Calculations on gaseous CoOI⁺ (quartet, rearranged, cation of: iodooxocobalt) with ωB97X-D3(BJ) yield a Hirshfeld charge of the cobalt atom of 0.81 e, a Hirshfeld charge of the oxygen atom of -0.25 e, a Hirshfeld charge of the iodine atom of 0.44 e, a Hirshfeld atomic spin population of cobalt of 2.50, a Hirshfeld atomic spin population of oxygen of 0.27 and a Hirshfeld atomic spin population of iodine of 0.23.
With DD-RSH-CAM, we obtain for the point defect Gd<sub>Sn</sub> in rutile stannic oxide [P4<sub>2</sub>/mnm] a nearest-neighbour Gd–O distance, charge state +1 of 2.12 Å, a Δr(Gd) from the lattice site, q = +1 of 0.47 Å, a nearest-neighbour Gd–O distance, charge state 0 of 2.16 Å, a Δr(Gd) from the lattice site, q = 0 of 0.23 Å, a nearest-neighbour Gd–O distance, charge state -1 of 2.23 Å and a Δr(Gd) from the lattice site, q = -1 of 0.00 Å.
Calculations on B on Si's site in PtSi [Pnma] with RPBE + defect scattering theory (remark: not checked against measurements; the crystal distorts easily, so it may depend on the cell; may not be converged with the cell's size) yield a Δρ<sub>0</sub>,avg/c in the dilute limit of 10.2 μΩ cm per at.%.
Calculations on an O atom (bonded to 2 In, 1 Ga and 1 Zn; 3.16 Å from the defect) at an O vacancy (charge 0; the missing O was bonded to 3 In; nearest metals In at 1.7 Å, In at 2.1 Å, In at 2.4 Å, Ga at 2.9 Å and Ga at 3.5 Å) in amorphous InGaZnO<sub>4</sub> quenched at 3 K/ps with LAK on r2SCAN geometries (remark: such values missed their lab check; a learned potential made the glass; the sign means little, as η is near 1) yield a C_Q(¹⁷O) of -1.55 MHz.